DFT results

Crystal; Space group; Theory; Remark; Result
Cu2PdGeO5; P-1; r²SCAN; -; decomposition energy (negative if stable) 24 meV/atom
Mn2FeOsO6; R3; r²SCAN+U; with spin-orbit coupling; decomposition energy (negative if stable) 42 meV/atom
RuIrTaSe6; Pmn21; r²SCAN+rVV10; -; decomposition energy (negative if stable) 52 meV/atom
Li(CF4)3(PF6); P-1; r²SCAN+rVV10; -; decomposition energy (negative if stable) 32 meV/atom
V3BC2; C2; r²SCAN; -; decomposition energy (negative if stable) 30 meV/atom
Rh2PdSi3; Pnma; r²SCAN; -; "decomposition energy (negative if stable) -4 meV/atom; cohesive energy (E_coh) 5.59 eV/atom; electronic DOS g(E_F) 0.17 per eV per atom"
Zn2ZrGeN4; Pc; r²SCAN; -; decomposition energy (negative if stable) 19 meV/atom
YZnAsO; P4/nmm; HSE06; -; decomposition energy (negative if stable) -15 meV/atom
Co3O2F4; P42/mnm; r²SCAN; -; decomposition energy (negative if stable) 34 meV/atom
Cr4InGeC2; P63/mmc; r²SCAN; -; "decomposition energy (negative if stable) 15 meV/atom; electronic DOS g(E_F) 0.44 per eV per atom"
V33Cr3B16As6; I4; r²SCAN; -; "decomposition energy (negative if stable) 10 meV/atom; electronic DOS g(E_F) 0.36 per eV per atom"
Cu2ZnNiO5; P2/m; r²SCAN+U; -; "decomposition energy (negative if stable) 28 meV/atom; electronic DOS g(E_F) 0.07 per eV per atom"
BiSnGeO5; P1; r²SCAN+rVV10; -; decomposition energy (negative if stable) 65 meV/atom
MoCu3; P-1; r²SCAN; -; "decomposition energy (negative if stable) 52 meV/atom; cohesive energy (E_coh) 4.28 eV/atom; electronic DOS g(E_F) 0.38 per eV per atom"
FeF4; Fdd2; r²SCAN+U; -; decomposition energy (negative if stable) 37 meV/atom
Ni2Pd2PtAg; P4/mmm; r²SCAN; with spin-orbit coupling; decomposition energy (negative if stable) 31 meV/atom